Fr2YbInI6 (space group Fm-3m) was studied in HSE06 hybrid DFT, where its theoretical energy gap equals 0.00 eV.
Within HSE06 hybrid DFT, Li₂NpTiS₄ (space group P2/m) is found to have a theoretical energy gap of 0.16 eV.